## BaPO3 (#150)
r2SCAN meta-GGA results
D_calc: 4.12 g cm⁻³
energy relative to competing phases: 36 meV/atom
cohesive energy per atom: 5.72 eV atom⁻¹

## NiPdSb2 (#164)
r2SCAN+rVV10 results
formation enthalpy: -0.35 eV atom⁻¹

## BaGaSiH (#156)
r2SCAN+D3 results
magnetic moment: 0.00 μB per atom

## MgCl2 (#62)
r2SCAN+rVV10 results
formation enthalpy: -2.22 eV atom⁻¹
lab value: MgCl2 (chlormagnesite, R-3m): formation enthalpy = -641.3 kJ/mol (298.15 K)

## pyrite-type PtP2 (#205)
time-dependent r2SCAN results
energy loss at the strongest EEL peak by time-dependent density functional theory: 22.8 eV

## CaBeB2O5 (#5)
r2SCAN+rVV10 results
frequency of the lowest-lying optical mode: 171 1/cm
highest optical phonon frequency for q → 0 including the nonanalytic term: 1552 1/cm
total hyperbolic bandwidth: 533 1/cm

## PbGeTeO6 (#149)
r2SCAN meta-GGA results
effective mass of electrons: 0.44 m_e

## trirutile MgTa2O6
HSE06 hybrid DFT results
static k value: 30.6
lab value: static permittivity = 28 (ceramic, 298 K)

## CsBePO4 (#62)
r2SCAN+rVV10 results
formation enthalpy: -2.75 eV atom⁻¹

## CoAlCrS4 (#156)
r2SCAN+rVV10 results
magnetic moment: 0.00 μB per atom

## Zr3P2Te (#166)
DFT (PBEsol) results
D_calc: 6.48 g cm⁻³
Fermi-level density of states: 0.42 per eV per atom

## K3InP2 (#72)
r2SCAN+rVV10 results
D_calc: 2.64 g cm⁻³
energy relative to competing phases: -21 meV/atom
cohesive energy per atom: 2.61 eV atom⁻¹
lab value: density = 2.58 g/cm³ (orthorhombic, X-ray density)

## LuBeF5 (#62)
r2SCAN meta-GGA results
static k value: 6.4

## WMoSe2S2 (#187)
r2SCAN+D4 results
effective mass of electrons: 0.44 m_e

## LiBiTe2 (#43)
r2SCAN meta-GGA results
theoretical minimum direct band gap: 0.98 eV

## KCu2S2 (I4/mmm)
DFT (PBEsol) results
volume per atom: 18.5 Å³ per atom

## KNbBr6 (#8)
r2SCAN+rVV10 results
D_calc: 3.78 g cm⁻³
energy relative to competing phases: 14 meV/atom
cohesive energy per atom: 3.32 eV atom⁻¹

## BaAg2MgV2O8 (#147)
r2SCAN, averaged at 300 K results
average effective mass of holes: 3.06 m_e

## LiAl3 (#139)
r2SCAN, from the optical spectrum results
free-carrier plasma frequency ω_p: 8.56 eV

## Pb2InTaO6 (R3), temperature: 300, bands: hse06, carriers: holes, doping: 19
derived from HSE06 and from r2SCAN's bands fitted to HSE06's (with spin-orbit coupling) results
bandgap calculated with spin–orbit coupling (SOC): 3.79 eV

## CsSi4(SeH)3Se7 (R3)
r2SCAN meta-GGA results
D_calc: 2.99 g cm⁻³
energy relative to competing phases: 2 meV/atom
cohesive energy per atom: 3.39 eV atom⁻¹

## LaNiF6 (#2)
r2SCAN+U results
formation enthalpy: -3.15 eV atom⁻¹

## LiAuI4 (#14)
r2SCAN+rVV10 results
D_calc: 5.93 g cm⁻³
energy relative to competing phases: -16 meV/atom
cohesive energy per atom: 2.38 eV atom⁻¹

## RbIrS2 (R3m)
r2SCAN meta-GGA results
D_calc: 6.68 g cm⁻³
energy relative to competing phases: 6 meV/atom
cohesive energy per atom: 4.28 eV atom⁻¹